{"compound": "AgLaCaTe3(0 1 0)", "space_group": "P2_1/m, No. 11", "system": "10.8 Å film", "method": "hybrid DFT (HSE06)", "remark": "doubtful: it includes the strain energy of another functional's geometry", "surface formation energy [J/m²]": 0.6}
{"compound": "AuScBa", "space_group": "P4/nmm, No. 129", "method": "PET-OMAD-S (machine-learned potential)", "elastic stiffness coefficient c44 [GPa]": 12.31, "ν (Hill average)": 0.353, "longitudinal wave speed cL in a polycrystal [km s⁻¹]": 2.810, "shear sound speed (polycrystalline) [km s⁻¹]": 1.338, "Debye temperature from elastic constants [K]": 146.2}
{"compound": "Zn2Hg2MgSe5(1 0 0)", "space_group": "I-4m2, No. 119", "system": "4.2 Å film", "method": "DFT (r2SCAN)", "computed direct band gap [eV]": 1.992}
{"compound": "Sr4SbP2", "space_group": "I-42d", "system": "neutral Xe interstitial, 28-atom cell, from the pure elements", "method": "DFT (PBEsol)", "remark": "doubtful: a reported test of magnetic order or of stability may not show what is said of it", "defect formation enthalpy ΔHf [eV]": 0.8}